Computed values

[DFT-PBEsol] C at the Mo/α-Al2O3 coincidence phase boundary, (110) plane of Mo against the Al-terminated (0001) plane of α-Al2O3, one solute atom per 0.77 nm², matched at 11:4 surface cells, rotated by 7.1°, Al2O3 strained by 2.4% and -3.9% (remark: not checked against measurements; an idealized interface, with no sites tried inside the Al2O3; the cell's two interfaces act on each other across the thin layer): E_seg,min (from a bulk Mo interstitial site, negative if bound) = -1.80 eV